formula & system & functional & remark & result \\
\hline
interstitial O in amorphous InGaZnO4 & at a site where it rests at charge 0 as a peroxide ion, with O bonded to Ga at 2.00 Å, Zn at 2.28 Å, and O bonded to Ga at 1.93 Å, Zn at 2.14 Å, In at 2.43 Å, Fermi level at the conduction band minimum, against ½O2 & HSE06 & a learned potential made the glass; not checked against measurements, and a related check on crystals missed; one site in one model & formation energy in charge state 0 0.80 eV \\
gas-phase ion-pair formation e⁻ + Hf(OiPr)4 → Hf(OiPr)3⁺ + OiPr⁻ + e⁻ & - & B2GP-PLYP-D3(BJ)//ωB97X-D3(BJ) & not checked against measurements & thermochemical threshold E$_{th}$(0 K) 9.14 eV \\
HF-induced Si–O bond scission in Si(CH$_3$)$_2$(OH)–OSi(OH)$_3$ (low-k OSG cluster model) in water & extra explicit waters: 3, etchant: 1 M, mechanism: associative & PBE0-D3(BJ)/SMD//B3LYP-D4 & this method missed its lab check & ΔG(separated reactants → reactant complex) at 25 °C 5.4 kJ mol⁻¹; Gibbs free energy of the first transition state (Si-F bond formation) relative to the separated reactants at 25 °C 84.6 kJ mol⁻¹; G(adduct intermediate) − G(separated reactants) at 25 °C 69.8 kJ mol⁻¹; ΔG(TS2, Si–O cleavage + H transfer) vs. separated reactants at 25 °C 78.0 kJ mol⁻¹; ΔG of the product complex vs. separated reactants (25 °C) 5.8 kJ mol⁻¹ \\
P21/c monoclinic phase of ZrO$_2$ with Ga dopants at 12.5% of cation sites and charge-neutralizing O vacancies at 3.12% of sites & relaxed lattice parameters and positions (zero stress), one Zr$_{28}$Ga$_4$O$_{62}$ SQS, no configurational averaging & r2SCAN & not checked against measurements & shortest lattice parameter of the pseudocubic cell 5.099 Å; intermediate pseudo-cubic cell parameter 5.200 Å; largest pseudocubic lattice parameter 5.282 Å \\
gaseous BMe3(PH3)⁻ & doublet, in loosely held pieces, anion of: trimethyl(phosphine)boron & ωB97X-D3(BJ) & the ion is at best metastable & Hirshfeld partial charge on boron -0.02 e; B Hirshfeld spin population 0.15 \\
[Mn(NH$_3$)$_3$(H$_2$O)$_3$]3+ (solvent: water) & high-spin octahedral, S = 2 & ωB97M-V/SMD//B3LYP-D4 with 12 explicit outer waters & - & total outer-water charge (IAO) 0.57 e \\
Cl–Bi pair (neutral atoms, isolated) & zero of energy at infinitely separated atoms, lowest electronic state obtained & scalar-relativistic r2SCAN & not checked against measurements & interaction energy ΔE$_{int}$ at 0.7 Å 695.3 eV; interaction energy ΔE$_{int}$ at 0.8 Å 425.6 eV; interaction energy ΔE$_{int}$ at 0.9 Å 270.1 eV \\
O-vacancy defect near the interface of an amorphous SiO$_2$ film on amorphous InGaZnO$_4$ (model #2) & z = 1.8 Å into a-SiO$_2$ (z = 0 at interface 2), bonding neighbors: 1 In, 1 Si & HISS & one site in one model; not converged with the cell's size; the same calculation in HSE06 missed its lab check & +2/0 trap level above the valence band edge of amorphous InGaZnO$_4$ 3.42 eV \\